First-principles data

| Crystal | System | Theory | Hirshfeld spin population on the arsine ligand |
|---|---|---|---|
| gaseous ScCl3(AsH3)⁻ | doublet, anion of: (arsine)trichloroscandium | ωB97X-D3(BJ) | 0.11 |